Calculated properties

* Ba₅OS₄ in I4: r²SCAN and r²SCAN+rVV10 (remark: signs depend on the cell's orientation) ions' part of the Pockels coefficient (r51) 3.62 pm/V, ions' part of the Pockels coefficient (r33) -0.72 pm/V, ions' part of the Pockels coefficient (r13) 0.73 pm/V, ions' part of the Pockels coefficient (r41) -0.11 pm/V
* cation-ordered rock-salt Li₃NbO₄: r²SCAN (remark: signs depend on the cell's orientation) ions' part of the Pockels coefficient (r41) -0.89 pm/V
* As₂TeSe₂ in R3m: r²SCAN and r²SCAN+rVV10 (remark: signs depend on the cell's orientation) ions' part of the Pockels coefficient (r51) -13.6 pm/V, ions' part of the Pockels coefficient (r33) -4.23 pm/V, ions' part of the Pockels coefficient (r22) 4.55 pm/V, ions' part of the Pockels coefficient (r13) 0.34 pm/V
* CsTaB₂O₆ in Pmn2₁: r²SCAN (remark: signs depend on the cell's orientation) ions' part of the Pockels coefficient (r33) -1.73 pm/V, ions' part of the Pockels coefficient (r13) 1.26 pm/V, ions' part of the Pockels coefficient (r51) -0.85 pm/V, ions' part of the Pockels coefficient (r42) 0.54 pm/V, ions' part of the Pockels coefficient (r23) 0.20 pm/V